Simulation summary

r²SCAN ΔSCF on r²SCAN+rVV10 geometries gives a C atom (in C3H9Si; bonded to 3 H and Si; one of 3 alike) of the adsorbed product of the step SiHMe3 → SiMe3* + H* on clean Ir(111) (at a coverage of 0.98/nm²) (remark: not checked against measurements; the product may have lower forms) a core-level C 1s binding-energy shift (relative to C bonded to 3 H and Si in gaseous SiHMe3, after adding the adsorbate-free surface's work function) of -1.50 eV, an initial-state part of the C 1s shift (relative to C bonded to 3 H and Si in gaseous SiHMe3, after adding the adsorbate-free surface's work function) of 0.63 eV and a final-state (screening) part of the C 1s shift (relative to C bonded to 3 H and Si in gaseous SiHMe3, after adding the adsorbate-free surface's work function) of -2.13 eV.